Computed values

According to HSE06, Ru on Al's site in wurtzite AlN (P63mc) (charge +2, spin 1/2, about Cs symmetry, nucleus: Al with 4 N at 1.87 to 1.96 Å, 3.2 Å from the atom with the most spin) (remark: the isotropic part lacks core polarization) has a principal ²⁷Al hyperfine value (smallest in size) of 2.03 MHz, a principal ²⁷Al hyperfine value (middle in size) of 2.69 MHz and a principal ²⁷Al hyperfine value (largest in size) of 9.75 MHz.